DFT results

splitting of MoO(OH)Cl2* into co-products MoOCl2* and OH* on the (110) face of molybdenum | rev-vdW-DF2 (remark: this method puts whole depositions too far uphill) | reaction energy (each species adsorbed separately) -0.25 eV
surface reaction SiClOCH(CH2N(CH3)2)(CH3)(ads) → dmap(ads) + SiCl(ads) on Ni/Si-terminated NiSi(111), dmap: 1-dimethylamino-2-propoxide | RPBE//rev-vdW-DF2 (remark: not checked against measurements) | reaction energy (each species adsorbed separately) -0.61 eV
reaction Ti(CH3CH(CH3)O)2* → Ti(CH3CH(CH3)O)* + CH3CH(CH3)O* on Al-terminated γ-TiAl(110) | rev-vdW-DF2 (remark: this method puts whole depositions too far uphill) | reaction energy (each species adsorbed separately) 0.79 eV
hydrogen-terminated silicon (110) surface with one H atom on each topmost Si, reaction Si-H* + Si2H6 → Si-SiH3* + SiH4, 1.25 nm² surface unit cell | ωB97M-V//r²SCAN+rVV10 with a CCSD(T) cluster correction (remark: not checked against measurements) | reaction energy (from the separated reactants to the adsorbed products) -0.45 eV | reaction energy (from the separated reactants to the separated products) -0.26 eV | desorption energy of the gaseous product 0.19 eV
amorphous Al2O3 surface with an OH density of 7.2 nm⁻², reaction triazole → C2H2N3* + H* (by N-H scission; triazole = 1,2,4-triazole), 1.11 nm² surface unit cell | HSE06-D3(BJ)//r²SCAN+rVV10 (remark: not checked against measurements; one patch of a glass that a learned potential made; other bonds change too; the slab has a lower form) | reaction energy (from the separated reactants to the adsorbed products) -1.03 eV
the reaction chain-C6* → CCCCC* + C* on Si-terminated TaSi2(10-12), chain-C6: a chain of bare carbon atoms | rev-vdW-DF2 (remark: not checked against measurements; the surface itself rearranges) | reaction energy (each species adsorbed separately) 0.91 eV
methylated a-SiO2 representing SiOCH, with surface densities of 2.8 nm⁻² for Si-CH3 and 1.4 nm⁻² for OH, reaction O-H* + HfCl4 → O-HfCl3* + HCl, 1.45 nm² surface unit cell | ωB97M-V//r²SCAN+rVV10 (remark: not checked against measurements; one patch of a glass that a learned potential made; the slab may have a lower form) | reaction energy (from the separated reactants to the adsorbed products) -0.60 eV | reaction energy (from the separated reactants to the separated products) -0.25 eV | reaction energy (from the separated reactants to the separated products, with the surface annealed) -0.36 eV | desorption energy of the gaseous product 0.35 eV
loss of one H atom from adsorbed CHNH2 to the surface, forming CHNH* and H*, on Al-terminated Al3Ti(110) | optB88-vdW//rev-vdW-DF2 (remark: not checked against measurements) | reaction energy (each species adsorbed separately) -0.32 eV
amorphous HfO2 surface with an OH density of 6.7 nm⁻², reaction [C4H9S]* + HfCp(NMe2)3 → NMe2* + [C4H9S]Hf(C5H5)(NMe2)2 (HfCp(NMe2)3 = (cyclopentadienyl)tris(dimethylamido)hafnium) at a full inhibitor layer of butanethiol (bound by BuSH + OH* → C4H9S* + H2O; 3.3 per nm²), less one molecule per cell,, 1.19 nm² surface unit cell | HSE06-D3(BJ)//r²SCAN+rVV10 (remark: not checked against measurements; one patch of a glass that a learned potential made; the separated products may be too high) | reaction energy (from the separated reactants to the separated products) 1.60 eV
the reaction CC(C)CHCHCC* → CCHCHC(C)C* + C* on Ru(10-15) | rev-vdW-DF2 (remark: not checked against measurements) | reaction energy (each species adsorbed separately) 0.30 eV
AlH(CH3)2* + RhCl(PF3)2* → AlH(CH3)2Cl* + Rh(PF3)2* on RhAl(110) (Al/Rh termination) | optB88-vdW//rev-vdW-DF2 (remark: this method puts whole depositions too far uphill; a bond is so stretched that an adsorbate may be little more than its pieces) | reaction energy (each species adsorbed separately) -0.86 eV
CHCHCHCCHC* + O* → CCHCHCCHC* + OH* step on the (111) surface of Rh | optB88-vdW//rev-vdW-DF2 (remark: not checked against measurements) | reaction energy (each species adsorbed separately) 0.03 eV
AlN(0001) with 3/4 ML NH2 and 1/4 ML NH3 on the top-layer Al atoms, reaction N-H* + MoO2(acac)2 → N-MoO2(acac)* + Hacac (MoO2(acac)2 = bis(acetylacetonato)dioxomolybdenum), 1.00 nm² surface unit cell | rev-vdW-DF2//r²SCAN+rVV10 (remark: not checked against measurements; other bonds change too; the polar slab has an unscreened field) | reaction energy (from the separated reactants to the separated products) 0.15 eV
SiF* → F* + Si* on Si-terminated IrSi(011) (b < a < c setting) | RPBE//rev-vdW-DF2 (remark: not checked against measurements) | reaction energy (each species adsorbed separately) -0.13 eV
reaction WH2(cyclo[CCHCHCHCH])(Cp)* → WH2(Cp)* + cyclo[CCHCHCHCH]* on W(110) | rev-vdW-DF2 (remark: this method puts whole depositions too far uphill) | reaction energy (each species adsorbed separately) 0.23 eV
the reaction Ir(cyclo[CCH2CH2CHCHCH2CH2CH])* → Ir* + cyclo[CCH2CH2CHCHCH2CH2CH]* on Ir(111) | rev-vdW-DF2 (remark: this method puts whole depositions too far uphill) | reaction energy (each species adsorbed separately) 1.13 eV
amorphous MoO3 with 4.1 OH per nm² (a model of molybdenum's native oxide), reaction O-H* + Ru(tmm)(CO)3 → O-Ru(CO)3(tmm·H)* (Ru(tmm)(CO)3 = tricarbonyl(trimethylenemethane)ruthenium) at a full inhibitor layer of 3-hexyne (bound by hexyne + H* → C6H11*; 2.7 per nm²), 1.46 nm² cell | HSE06-D3(BJ)//r²SCAN+rVV10 (remark: not checked against measurements; one patch of a glass that a learned potential made) | reaction energy (from the separated reactants to the adsorbed products) 0.47 eV
bare copper(111), reaction HfCp(NMe2)3 → C11H22HfN3* + H* (by C-H scission; HfCp(NMe2)3 = (cyclopentadienyl)tris(dimethylamido)hafnium) at a full inhibitor layer of 3-hexyne (bound by hexyne → C6H9* + ½ H2; 2.7 per nm²), less one molecule per cell,, 1.48 nm² surface unit cell | r²SCAN+rVV10 (remark: not checked against measurements; the inhibitors move aside, over an unknown barrier) | reaction energy (from the separated reactants to the adsorbed products) -0.35 eV
reaction MoCp2* → Mo(cyclo[CCHCHCHCH])(Cp)* + H* on Mo/N-terminated β-Mo2N(001) | rev-vdW-DF2 (remark: this method puts whole depositions too far uphill) | reaction energy (each species adsorbed separately) -0.54 eV
the reaction Ti(CH2)* → Ti* + CH2* on Si-terminated TiSi(210) (axes b < c < a) | r²SCAN+rVV10//rev-vdW-DF2 (remark: this method puts whole depositions too far uphill) | reaction energy (each species adsorbed separately) 0.28 eV
reaction Ti(CH3C(CH3)O)* → Ti* + CH3C(CH3)O* on Si-terminated C49-TiSi2(021) (axes a < c < b) | RPBE//rev-vdW-DF2 (remark: this method puts whole depositions too far uphill; the surface itself rearranges) | reaction energy (each species adsorbed separately) 0.95 eV
elementary step C2H5* → C2H4* + H* on the Si-terminated (011) surface of MnP-type RhSi (axes b < a < c) | r²SCAN+rVV10//rev-vdW-DF2 (remark: not checked against measurements) | reaction energy (each species adsorbed separately) 0.60 eV
reaction Ru(acac)2(CO)2* → Ru(acac)2(CO)* + CO* on Ru/Si-terminated CsCl-type RuSi(110), acac: acetylacetonate | RPBE//rev-vdW-DF2 (remark: this method puts whole depositions too far uphill) | reaction energy (each species adsorbed separately) -1.10 eV
Ti(NH)I3(ads) → Ti(NH)I2(ads) + I(ads) on TiN(100) with mixed N/Ti termination | optB88-vdW//rev-vdW-DF2 (remark: this method puts whole depositions too far uphill) | reaction energy (each species adsorbed separately) 0.32 eV
loss of one Br atom from adsorbed SiBr4 to the surface, forming SiBr3* and Br*, on Si-terminated Mo3Si(110) | optB88-vdW//rev-vdW-DF2 (remark: not checked against measurements) | reaction energy (each species adsorbed separately) -1.57 eV
dissociation of adsorbed SiF3N(CH3)2 into adsorbed N(CH3)2 and SiF3 on the Si-terminated (112) surface of tetragonal MoSi2 | rev-vdW-DF2 (remark: not checked against measurements) | reaction energy (each species adsorbed separately) -0.59 eV
bare platinum(111), reaction Mo(PhEt)2 → Mo(PhEt)* + PhEt* (Mo(PhEt)2 = bis(ethylbenzene)molybdenum), 1.07 nm² surface unit cell | RPBE//r²SCAN+rVV10 (remark: not checked against measurements; a structure isn't fully relaxed; its electronic state is in doubt) | reaction energy (from the separated reactants to the adsorbed products) -0.87 eV
CH2NH(ads) → CHNH(ads) + H(ads) on CoAl(110) with mixed Al/Co termination | optB88-vdW//rev-vdW-DF2 (remark: not checked against measurements) | reaction energy (each species adsorbed separately) -0.50 eV
Nb(110) + 0.8 F nm⁻² (terrace), etch step *NbF + *F → NbF2(g) (the Nb is an adatom, and takes F from the terrace), surface unit cell of 1.23 nm² | rev-vdW-DF2//r²SCAN+rVV10 (remark: not checked against measurements; the open-shell product is less sure) | reaction energy (to the separated products) 4.16 eV | desorption energy of the gaseous product 4.59 eV
amorphous Si3N4, surface groups: 4.3 NH2/nm² + 4.3 NH/nm², reaction [C2H3O2]* + Hf(NMe2)4 → NMe2* + [C2H3O2]Hf(NMe2)3 (Hf(NMe2)4 = tetrakis(dimethylamido)hafnium) at a full inhibitor layer of acetic acid (bound by AcOH + NH2* → C2H3O2* + NH3; 4.3 per nm²), less one molecule per cell,, 1.16 nm² surface unit cell | ωB97M-V//r²SCAN+rVV10 (remark: not checked against measurements; its edge-sharing tetrahedra may be unusually reactive; one patch of a glass that a learned potential made; the separated products may be too high; the slab has a lower form) | reaction energy (from the separated reactants to the separated products) -0.98 eV
the reaction Al(CH3)2F* → Al(CH3)F* + CH3* on Al/Ni-terminated NiAl(110) | rev-vdW-DF2 (remark: this method puts whole depositions too far uphill) | reaction energy (each species adsorbed separately) 0.06 eV